Simulation summary

Within r2SCAN+rVV10 with HSE06 band edges, ZnSe(100) (F-43m)/Ca<sub>3</sub>Ti<sub>2</sub>O<sub>7</sub>(100) (Cmc2<sub>1</sub>) is found to have a VBO (ZnSe relative to Ca<sub>3</sub>Ti<sub>2</sub>O<sub>7</sub>) of 1.87 eV and a CBO (ZnSe relative to Ca<sub>3</sub>Ti<sub>2</sub>O<sub>7</sub>) of 0.18 eV. Within r2SCAN+rVV10, a GaN(10-10) (P6<sub>3</sub>mc)/AlN(10-10) (P6<sub>3</sub>mc) stack is found to have a W<sub>sep</sub> of 4.93 J m-2, a shortest film–substrate distance of 1.87 Å and an interface dipole of 0.47 eV. a MoS<sub>2</sub>(0001) (P6<sub>3</sub>/mmc)/AgAlO<sub>2</sub>(10-10) (P6<sub>3</sub>/mmc) stack was studied in r2SCAN+rVV10, where its W<sub>sep</sub> equals 0.42 J m-2, its shortest film–substrate distance equals 2.99 Å and its interface dipole equals 0.05 eV. Within r2SCAN+rVV10 with HSE06 band edges, LiB<sub>3</sub>O<sub>5</sub>(100) (Pna2<sub>1</sub>)/La<sub>2</sub>Hf<sub>2</sub>O<sub>7</sub>(110) (Fd-3m) is found to have a VBO (LiB<sub>3</sub>O<sub>5</sub> relative to La<sub>2</sub>Hf<sub>2</sub>O<sub>7</sub>) of -1.43 eV and a CBO (LiB<sub>3</sub>O<sub>5</sub> relative to La<sub>2</sub>Hf<sub>2</sub>O<sub>7</sub>) of 1.09 eV. a-Al<sub>2</sub>O<sub>3</sub> covered by Tl was studied in r²SCAN (remark: a learned potential made the glass), where its Φ<sub>m</sub>,vac (separated metal slab) equals 3.441 eV and its W<sub>sep</sub> (unrelaxed) equals 0.296 J m-2. Within r2SCAN+rVV10, a HfZrO<sub>4</sub>(001) (P2<sub>1</sub>)/NbN(100) (Fm-3m) stack (remark: an idealized interface; this method failed its lab check) is found to have a frozen-ion inverse interfacial capacitance of -1.5 m²/F and an interface contribution to EOT (frozen ions) of -0.5 Å. CaPtF<sub>6</sub>(01-12) (R-3)/SrBiO<sub>3</sub>(011) (P2<sub>1</sub>/c) was studied in r2SCAN+rVV10 with HSE06 band edges, where its VBO (CaPtF<sub>6</sub> relative to SrBiO<sub>3</sub>) equals -3.01 eV and its CBO (CaPtF<sub>6</sub> relative to SrBiO<sub>3</sub>) equals 0.54 eV. CoSi<sub>2</sub>(001) contact to Si(001) with Co at half-monolayer coverage and bismuth substituted for silicon at the interface (sheet concentration of 1.69×10¹⁴ atoms/cm²) was studied in HSE06 (remark: an idealized interface; the same calculation in r2SCAN failed its lab check), where its Δφ<sub>Bn</sub>, doped minus clean interface equals -0.02 eV. Within r2SCAN+rVV10 with HSE06 band edges, the Nb<sub>5</sub>Se<sub>4</sub>(110) (I4/m)/MoS<sub>2</sub>(0001) (R3m) interface (remark: this method failed a lab check: a barrier's change between two metals on one substrate) is found to have an electron Schottky barrier of 0.33 eV and a hole Schottky barrier of 1.08 eV. Within r2SCAN+rVV10, a LaInO<sub>3</sub>(100) (Pnma)/SnO<sub>2</sub>(100) (P4<sub>2</sub>/mnm) stack is found to have a W<sub>sep</sub> of 2.13 J m-2, a shortest film–substrate distance of 2.03 Å and an interface dipole of -2.23 eV. Be in place of Al or Ga at the interface of Al0.25Ga0.75As on GaAs(001) (1.56×10¹⁴ per cm²) was studied in HSE06, where its bulk-to-interface segregation energy ΔE<sub>seg</sub> (GaAs bulk reference) equals 0.03 eV, its bulk-to-interface segregation energy ΔE<sub>seg</sub> (Al<sub>0.25</sub>Ga<sub>0.75</sub>As bulk reference) equals -0.04 eV and its ΔE for solute transfer (bulk GaAs → bulk Al<sub>0.25</sub>Ga<sub>0.75</sub>As) equals 0.06 eV. Within dielectric-dependent PBE0, the GaN–a-B<sub>0.7</sub>Sr<sub>0.3</sub>O<sub>1.35</sub> interface (remark: a learned potential made the glass) is found to have a computed E<sub>g</sub> (insulator) of 7.929 eV.